First-principles data

compound	space group	case	functional	calculated electronic band gap [eV]	lab value
RbAu3O2	P-3m1	-	PBE0	3.61	-
ZrHf4CN4	Imm2	(001) in-plane biaxial strain of -1.6%	LAK	0.00	-
NiCoGeSi	P2_1	+2.4% [010] uniaxial strain	DFT (LDA)	0.00	-
CaBe2Ge2-type Pt2SrAs2	-	-	DFT-PBEsol	0.00	band gap = 0 eV (CaBe2Ge2 type, a metal, no gap)